First-principles data

clean InP(111)A-2×2, reaction SiH4(g) → SiH3* + H* (dissociative adsorption; SiH3 goes to the P atom and H to the In atom) at two bonded surface atoms (bare In and bare P), 1.80 nm² cell / r2SCAN+rVV10 / length of the new Si-P bond in the product: 2.25 Å / length of the new H-In bond in the product: 1.74 Å